Computed values

## Zn6GaAl5 [Cmmm]
r2SCAN results
optical dielectric constant (real part, 633 nm): -20
optical dielectric constant (imaginary part, 633 nm): 32

## Ca$_2$AgZn$_5$ [Cmcm, No. 63]
r2SCAN results
optical dielectric constant (real part, 633 nm): -17
optical dielectric constant (imaginary part, 633 nm): 14

## Ba$_2$RhPdGa$_6$ [R$\bar{3}$m, No. 166]
r2SCAN results
optical dielectric constant (real part, 633 nm): 3.3
optical dielectric constant (imaginary part, 633 nm): 21

## La$_3$Rh$_4$In$_7$ [C2/m, No. 12]
r2SCAN results
optical dielectric constant (real part, 633 nm): -6.1
optical dielectric constant (imaginary part, 633 nm): 19

## Sr$_2$CaCu$_2$ [P4/mbm, No. 127]
r2SCAN results
optical dielectric constant (real part, 633 nm): -8.1
optical dielectric constant (imaginary part, 633 nm): 7.5

## La$_5$Pd$_5$Zn$_2$ [C2/m, No. 12]
r2SCAN results
optical dielectric constant (real part, 633 nm): -4.4
optical dielectric constant (imaginary part, 633 nm): 14

## LiPd$_6$Bi [P4/mmm, No. 123]
r2SCAN results
optical dielectric constant (real part, 633 nm): -7.9
optical dielectric constant (imaginary part, 633 nm): 26

## Y$_2$CuAg$_3$ [P4mm, No. 99]
r2SCAN results
optical dielectric constant (real part, 633 nm): 3.0
optical dielectric constant (imaginary part, 633 nm): 17

## LaTiIr [P4/nmm]
r2SCAN results
optical dielectric constant (real part, 633 nm): 3.1
optical dielectric constant (imaginary part, 633 nm): 14

## Mg$_8$Pt$_6$Sb [R$\bar{3}$, No. 148]
r2SCAN results
optical dielectric constant (real part, 633 nm): -7.7
optical dielectric constant (imaginary part, 633 nm): 15

## Ba3Au4Zn7 [C2/m]
r2SCAN results
optical dielectric constant (real part, 633 nm): -7.5
optical dielectric constant (imaginary part, 633 nm): 16

## ZrPt5Al [P4/mmm]
r2SCAN results
optical dielectric constant (real part, 633 nm): 23
optical dielectric constant (imaginary part, 633 nm): 41